Computed values

Crystal  Symmetry  Case  Theory  Result
monoclinic KAgZrTe3  P21/m  -  r2SCAN+rVV10  b-axis hole mass m_h,b 0.18 m_0; m*_h (∥ [101]) 0.96 m_0; m_h* at 15° from [10−1] 4.5 m_0
orthorhombic Ca4CuAgN2  Amm2  -  DFT-r2SCAN  wavelength of the reflectance dip 530 nm; reflectance at the dip 41 %
SnBi3  Pmm2  119Sn Mössbauer spectrum  r2SCAN+rVV10  Sn isomer shift relative to CaSnO3 or SnO2 2.62 mm/s; Mössbauer quadrupole splitting of tin -0.35 mm/s; tin electric field gradient (V_zz) 4.11 ×10²¹ V/m²; tin electric field gradient (EFG) asymmetry parameter 0.41
orthorhombic LaAl  Cmcm  -  DFT-r2SCAN  bandwidth of hyperbolic dispersion 0.00 eV; average interband dielectric loss factor ε″ over the 800–2500 nm band 46
YCu4In  F-43m  -  DFT-r2SCAN  indium 5p occupation number per atom 2.9; barycentre of the filled part of the In 5p band referenced to the Fermi energy -2.80 eV
rhombohedral Mg2InIrO6  R3  -  DFT-r2SCAN  magnetic moment 0.0 μB per atom
monoclinic Mg2CoSi2  C2/m  -  DFT-r2SCAN  imaginary dielectric function ε_2 (interband only) at 0.5 eV 47; imaginary dielectric function ε_2 (interband only) at 0.75 eV 37; imaginary dielectric function ε_2 (interband only) at 1 eV 31; imaginary dielectric function ε_2 (interband only) at 1.25 eV 19; imaginary dielectric function ε_2 (interband only) at 1.5 eV 19; imaginary dielectric function ε_2 (interband only) at 2 eV 16
cubic SrCa3Mg  Pm-3m  -  DFT-r2SCAN  elastic shear modulus 5.9 GPa; Young modulus 15.8 GPa; Poisson's ratio 0.35; crystal density 1.88 g cm⁻³; bulk modulus under hydrostatic loading 17.8 GPa; A^U 3.1
rhombohedral CrHf3S8  R-3m  -  r2SCAN+rVV10  ⟨q_Bader⟩(Cr) 1.42 e; ⟨q_Bader⟩(Hf) 2.22 e; ⟨q_Bader⟩(S) -1.01 e
Li2TcF7  C2/c  -  DFT-HSE06  calculated minimum direct band gap 3.82 eV
monoclinic ZrIrZn11  C2/m  -  DFT-r2SCAN  average Bader volume per Zr atom 16.2 Å3; average Bader volume per Ir atom 20.4 Å3; average Bader volume per Zn atom 14.0 Å3
monoclinic RbTe6  C2/c  -  DFT-HSE06  calculated band-gap energy (incl. SOC) 0.00 eV
tetragonal MgPdCu2  P4/mmm  -  DFT-r2SCAN  R(450 nm) 56 %; R(550 nm) 63 %; R(633 nm) 72 %; R(650 nm) 73 %
TiRuO4  Cmmm  -  DFT-r2SCAN  C44 126 GPa; C55 105 GPa; C66 41.7 GPa
orthorhombic Rh4CuAl3  Pmmm  -  DFT-r2SCAN  C11 336 GPa; C12 154 GPa; C13 154 GPa; C22 367 GPa; C23 119 GPa; C33 368 GPa
tetragonal AgAu7Sn2Sb2  I4/mmm  -  DFT-r2SCAN  bulk elastic modulus 80 GPa
rhombohedral CsMgMn2I8  R-3  -  r2SCAN+U+rVV10  cesium electric field gradient (V_zz) 0.78 ×10²¹ V/m²; cesium electric field gradient (EFG) asymmetry parameter 0.00; absolute value of eQV_zz/h at the cesium nucleus 0.065 MHz; highest ν_NQR(Cs) 0.014 MHz; magnesium electric field gradient (V_zz) -0.05 ×10²¹ V/m²; magnesium electric field gradient (EFG) asymmetry parameter 0.00
tetragonal PdZn3  I4/mmm  -  DFT-r2SCAN  ρλ figure of merit along the worst transport axis 9.67 ×10⁻¹⁶ Ω m²
tetragonal KAgPo  P4/nmm  -  r2SCAN+rVV10 shifted to the HSE06 gap  static index of refraction (electronic only) 2.81; optical permittivity ε_opt 7.87; real part of the complex refractive index at 589 nm 3.01; Δn(λ → ∞) 0.138; birefringence at 589 nm 0.022; direct optical absorption onset E_onset at 1 μm⁻¹ 0.84 eV
orthorhombic Rh2GeSb  Pmc21  -  DFT-r2SCAN  density of states at the Fermi level with spin-orbit coupling 0.15 per eV per atom
triclinic MgMn5Cr(PO4)6  P1  -  r2SCAN+U  width of the fully spin-polarized energy window below the VBM 0.06 eV; opposite-spin CBM relative to the overall CBM 0.21 eV
monoclinic K3Mn(AsO4)2  C2/m  -  r2SCAN+U shifted to the HSE06 gap  direct optical absorption onset E_onset at 1 μm⁻¹ 3.68 eV; calculated absorption onset energy minus bandgap 0.69 eV; direct optical absorption onset E_onset at 10 μm⁻¹ 3.73 eV; absorption coefficient at 589 nm from direct transitions 0.00 per μm; ideal PCE at 0.5 μm absorber thickness (direct transitions only) 0.9 %
triclinic Sr2WN3  P-1  -  DFT-r2SCAN  average Bader volume per Sr atom 18.0 Å3; average Bader volume per W atom 13.9 Å3; average Bader volume per N atom 17.9 Å3
orthorhombic Y5Mg4Pt2  Pbam  -  DFT-r2SCAN  density of states at the Fermi level with spin-orbit coupling 0.88 per eV per atom; cohesive energy with SOC 4.01 eV atom⁻¹